Task: estimate the r2SCAN+rVV10 result for AuPS2 (Cm).
Answer: field gradient Vzz (P) 4.80 ×10²¹ V/m² and field gradient's asymmetry (P) 0.32

Task: estimate the r2SCAN+rVV10 result for MgLa6Te8 (Fm-3m).
Answer: field gradient Vzz (Mg) 0.00 ×10²¹ V/m², field gradient Vzz (La) -1.28 ×10²¹ V/m², field gradient's asymmetry (La) 0.66, quadrupole coupling size (La) 6.39 MHz and highest NQR line (La) 1.31 MHz

Q: What does r2SCAN+rVV10 give for InCaCs2Sb2 (Ibam)?
A: The field gradient Vzz (Sb) is 21.5 ×10²¹ V/m², the field gradient's asymmetry (Sb) is 0.95, the quadrupole coupling size (Sb) is 282 MHz and the highest NQR line (Sb) is 75.2 MHz.

Task: estimate the r2SCAN result for AlMnZr2 (P4/mmm).
Answer: field gradient Vzz (Zr) 1.44 ×10²¹ V/m², field gradient's asymmetry (Zr) 0.00, quadrupole coupling size (Zr) 6.14 MHz, highest NQR line (Zr) 1.84 MHz, field gradient Vzz (Mn) -1.42 ×10²¹ V/m² and field gradient's asymmetry (Mn) 0.00

Q: What does r2SCAN give for GaRh6Cr (P4/mmm)?
A: The field gradient Vzz (Cr) is -1.02 ×10²¹ V/m², the field gradient's asymmetry (Cr) is 0.00, the quadrupole coupling size (Cr) is 3.69 MHz, the highest NQR line (Cr) is 1.85 MHz, the field gradient Vzz (Ga) is 0.57 ×10²¹ V/m² and the field gradient's asymmetry (Ga) is 0.00.

Q: What does r2SCAN give for MgCuLiS2 (Pccm)?
A: The field gradient Vzz (S) is -1.93 ×10²¹ V/m², the field gradient's asymmetry (S) is 0.72, the quadrupole coupling size (S) is 3.24 MHz and the highest NQR line (S) is 1.75 MHz.

Q: What does r2SCAN give for AlGa3Ti6 (P2_1/m)?
A: The field gradient Vzz (Al) is 0.86 ×10²¹ V/m², the field gradient's asymmetry (Al) is 0.90, the quadrupole coupling size (Al) is 3.04 MHz and the highest NQR line (Al) is 0.817 MHz.

Task: estimate the r2SCAN result for Sc3YLa4Se8 (R-3m).
Answer: field gradient Vzz (Y) 0.45 ×10²¹ V/m², field gradient's asymmetry (Y) 0.00, field gradient Vzz (Sc) -0.15 ×10²¹ V/m², field gradient's asymmetry (Sc) 0.09, quadrupole coupling size (Sc) 0.814 MHz and highest NQR line (Sc) 0.174 MHz